Computed values

At the r²SCAN+rVV10 level, C₁₆H₁₂Br₂CuN₈ (space group #2) shows a hole effective mass at 6° from the b axis of 3.9 mₑ and a hole mass 19° off the c-axis of 23 mₑ.
According to r²SCAN, Ag₉BS₆ (space group #1) has a hole effective mass mh* at 20° to the [101] axis of 1.1 mₑ, a hole effective mass mh* at 20° to the [111] axis of 1.9 mₑ and a hole effective mass mh* at 7° to the [111̄] axis of 2.7 mₑ.
At the r²SCAN+rVV10 level, C18H14F4I2N2S2 (space group P-1) shows a mh* along a of 2.0 mₑ.
According to r²SCAN+rVV10, NaInZrBr₆ (space group #163) has a mh* (ab plane) of 0.64 mₑ and a mh* along c of 0.67 mₑ.
At the r²SCAN+U level, MgNi₄O₈ (space group #166) shows a mh* (ab plane) of 6.5 mₑ.
At the r²SCAN level, YAc(CN₂)₃ (space group #146) shows a mh* (ab plane) of 5.2 mₑ and a mh* along c of 1.5 mₑ.
According to r²SCAN+U, Pb₃FeF₉·H₂O (space group #2) has an effective mass of holes in the [11̄0] direction of 3.7 mₑ and an effective mass of holes in the [110] direction of 13 mₑ.
According to r²SCAN+rVV10, C₁₀H₁₄Cl₃NO₅ (space group #4) has a mh* along a of 5.3 mₑ and a hole mass along the b-axis of 31 mₑ.
At the r²SCAN+U level, iron(III) hydrogen pyrophosphate (space group #14) shows a mh* along c of 3.0 mₑ and a hole mass along the b-axis of 5.2 mₑ.
At the r²SCAN level, KDy(CO₃)₂ (space group #15) shows a hole effective mass mh* at 13° to the [101] axis of 2.2 mₑ, a hole mass along the b-axis of 2.9 mₑ and an effective mass of holes in the [101̄] direction of 14 mₑ.
According to r²SCAN, KRaBiTeO₆ (space group #129) has a mh* (ab plane) of 0.57 mₑ and a mh* along c of 1.8 mₑ.
According to r²SCAN+rVV10, CH₃N₄NaO₂ (space group #14) has a hole effective mass mh* at 2° from [100] of 3.0 mₑ, a hole mass along the b-axis of 26 mₑ and a hole effective mass at 2° from the normal to the ab plane of 42 mₑ.
According to r²SCAN+rVV10, C10H12O3 (space group P-1) has a hole effective mass mh* at 3° from [100] of 3.0 mₑ and a hole effective mass mh* at 9° to the [011] axis of 11 mₑ.
At the r²SCAN level, Rb₃Ca₂CdF₉ (space group #164) shows a mh* (ab plane) of 7.0 mₑ and a mh* along c of 7.7 mₑ.
At the r²SCAN+rVV10 level, C22H20CoN6O10 (space group P-1) shows a mh* along a of 12 mₑ.
At the r²SCAN+rVV10 level, MnSbO2At (space group P21/m) shows a hole mass along the b-axis of 0.31 mₑ and a mh* along a of 1.5 mₑ.